First-principles data

| formula | symmetry | functional | number of electrons in occupied 3d states per Fe atom | centroid of the occupied Fe 3d PDOS (E_F = 0) [eV] | number of electrons in occupied 3p states per Si atom | centroid of the occupied Si 3p PDOS (E_F = 0) [eV] |
|---|---|---|---|---|---|---|
| Fe11Si5 | Pm-3m | DFT-r2SCAN | 7.0 | -2.27 | 3.0 | -4.97 |